Computed values

GeSnS3Te in P3m1 was studied in SCAN+rVV10, where its formation energy equals -0.19 eV per atom.

Within DFT-PBEsol, Mg2Cd2ZnSe5 in Imm2 is found to have a formation energy of -0.84 eV per atom.